* IGZO (No. 10), silicon incorporated on the gallium sublattice adjacent to lithium incorporated on the zinc sublattice, Ga and Zn ordered in rows, charge 0, atom: Li with 5 O at 1.95 to 2.41 Å, part of the defect: r²SCAN ΔSCF (remark: such values missed their lab check, which had only other elements) Li 1s BE shift referenced to the lithium-on-zinc defect with charge -1 0.60 eV, initial-state Li 1s binding-energy shift with respect to the Li_Zn defect with charge -1 0.54 eV, final-state relaxation contribution to the Li 1s BE shift (reference: Li on the Zn sublattice at charge -1) 0.06 eV
* geminal-silanol-terminated α-quartz SiO2(0001) (9.7 OH nm⁻²), etch step (*O)SiF3 + COF2(g) → *OCOF + SiF4(g) (COF2 breaking the last Si-O back bond; once the site has reacted with 1 HF), 1.44 nm² surface cell: r²SCAN+rVV10 (remark: this method missed its lab check on barriers; includes a rearrangement after desorption) ΔE_overall (maximum of later-state minus earlier-state energy, incl. desorption) 2.68 eV